BaF2 (110)/BAs (110) heterointerface / r2SCAN+rVV10 with HSE06 band edges / valence offset (film less substrate) -3.17 eV / conduction offset (film less substrate) 3.91 eV
cubic ZnS2 in Pa-3 / HSE06 / calculated least direct gap 2.86 eV
PbTiO3/K0.5Na0.5SbO3 heterostructure (substrate: KTaO3(001)) / a dielectric-dependent hybrid + spin-orbit coupling (remark: this method failed a lab check: barrier for electrons) / electron barrier from the first layer into the second -2.04 eV
MgWO4 (110)/InP (110) heterointerface / r2SCAN+rVV10 with HSE06 band edges / valence offset (film less substrate) -3.06 eV / conduction offset (film less substrate) 0.372 eV
P41212 SiO2(001) on Fm-3m MnS(100) / r2SCAN+rVV10 / work of separation 0.223 J/m² / shortest distance across 2.00 Å / interface dipole 0.581 eV
C2/m CuAl(10-1) on P63mc AlN(10-10) / r2SCAN+rVV10 / shortest distance across 1.86 Å / interface dipole 0.424 eV
V2SiO4 in Cmmm / r2SCAN / density 4.41 g/cm³ / energy above competing phases 118 meV/atom / cohesive energy 6.13 eV/atom
Lu (0001)/HfB12 (111) junction / r2SCAN+rVV10 / shortest distance across 2.33 Å
BaSe (100) covered by ZrN (100) / r2SCAN+rVV10 with HSE06 band edges (remark: this method failed a lab check: a barrier's change between two metals on one substrate) / electron barrier 0.00412 eV / hole barrier 2.66 eV
NaCl (110)/rhombohedral LaAlO3 (11-20) heterointerface, lattice match 3 / r2SCAN+rVV10 with HSE06 band edges / valence offset (film less substrate) -0.139 eV / conduction offset (film less substrate) 1.30 eV
YOF (0001)/NaInS2 (10-11) junction / r2SCAN+rVV10 / work of separation 0.414 J/m² / shortest distance across 2.21 Å / interface dipole 0.289 eV
KF (100)/SnO (001) junction / r2SCAN+rVV10 / work of separation 0.164 J/m² / shortest distance across 3.85 Å / interface dipole -0.238 eV
CaS (100)/AlInP2 (001) [zincblende (100)] junction / r2SCAN+rVV10 / work of separation 0.887 J/m² / shortest distance across 2.92 Å / interface dipole -1.19 eV
Au (111)/LiNbO3 (11-20) junction / r2SCAN+rVV10 (remark: this method failed a lab check: work of separation) / work of separation 0.523 J/m²
KF (100)/AgScO2 (01-12) junction / r2SCAN+rVV10 / work of separation 0.508 J/m² / shortest distance across 2.12 Å / interface dipole -2.05 eV
InAs (001)/TaSi2 interface / r2SCAN with HSE06 band edges (remark: this method failed a lab check: a barrier's change between two contacts on one III–V crystal; this method failed a lab check: a barrier's change between two nitrides or other such compounds on Si or Ge) / electron barrier -0.408 eV / hole barrier 0.657 eV
monoclinic HfO2 (10-1)/TiS3 (001) heterointerface / r2SCAN+rVV10 with HSE06 band edges / valence offset (film less substrate) -0.800 eV / conduction offset (film less substrate) 3.78 eV
Sr4PbTi3O12 in Cm, partner: Ag(001) / r2SCAN+rVV10 / work of adhesion to Ag(001) by r2SCAN+rVV10 1.35 J/m²
cubic K3W4O12 in Im-3m / r2SCAN / calculated band gap 0.00 eV
1T-TaS2/single-layer PbI2 junction / r2SCAN+rVV10 with HSE06 band edges (remark: this method failed a lab check: a barrier's change between two contacts, against spectra) / hole barrier 1.54 eV
Ni2Si (001)/GaSb (110) junction / r2SCAN+rVV10 / shortest distance across 2.39 Å / interface dipole 0.283 eV
Cmcm CaPtO3(011) on Pa-3 MgSe2(100) / r2SCAN+rVV10 with HSE06 band edges / valence offset (film less substrate) -0.734 eV / conduction offset (film less substrate) -0.291 eV
hexagonal Y3NiIr2Al3(10-10) surface in P-62m, no spin / r2SCAN / surface energy 1.54 J/m²
orthorhombic Sn7GeO16 in Immm / r2SCAN / volume 11.7 Å³ per atom